Formula	Symmetry	Method	Result	observed
CsYCdCl6	No. 149	HSE06	calculated minimum direct band gap 5.67 eV; calculated band gap in the presence of spin-orbit coupling 5.65 eV	-
MgAg4Ga3	C2/m	r²SCAN	mean Bader basin volume V_Bader of Mg 6.2 Å^3; mean Bader basin volume V_Bader of Ag 19.6 Å^3; mean Bader basin volume V_Bader of Ga 17.9 Å^3	-
K2LiAsI6	R-3	r²SCAN+rVV10	unsigned quadrupole coupling constant (QCC) of Li 0.0098 MHz; highest Li NQR frequency 0.0049 MHz; Vzz(As) -0.37 ×10²¹ V/m²; EFG asymmetry parameter η at the As site 0.00; unsigned quadrupole coupling constant (QCC) of As 2.80 MHz; highest As NQR frequency 1.40 MHz	-
CrB6H16	No. 2	r²SCAN+rVV10	Cr atomic magnetic moment μ(Cr) 2.77 μ_B	-
hydrazoic acid (N3H)	No. 9	r²SCAN+rVV10	mean Bader basin volume V_Bader of N 14.2 Å^3; mean Bader basin volume V_Bader of H 2.6 Å^3	-
PdP3	Im-3	r²SCAN	shear modulus 58.3 GPa; E-modulus 150 GPa; Poisson's ratio σ 0.28; D_calc 4.84 g cm⁻³; hydrostatic bulk modulus 115 GPa; universal elastic anisotropy index 0.04	density = 5.787 g/cm³ (x-ray)
La3Rh2Ir	C2/m	r²SCAN	ΔEf -0.8 eV atom⁻¹	-
K3Y3NpSe8	No. 166	HSE06	calculated minimum direct band gap 2.52 eV	-
MgAu2F12	No. 115	HSE06	calculated band gap 3.5 eV	-
Nb4GeB2As	No. 187	r²SCAN	mean atomic volume 15 Å³ per atom	-
Ca2Ag3InSn4	No. 115	r²SCAN	bulk modulus B0 59 GPa	-
CaLuCuSe2S	No. 63	r²SCAN	Vzz(Se) 8.04 ×10²¹ V/m²; EFG asymmetry parameter η at the Se site 0.16; Vzz(S) 3.85 ×10²¹ V/m²; EFG asymmetry parameter η at the S site 0.78; unsigned quadrupole coupling constant (QCC) of S 6.45 MHz; highest S NQR frequency 3.54 MHz	-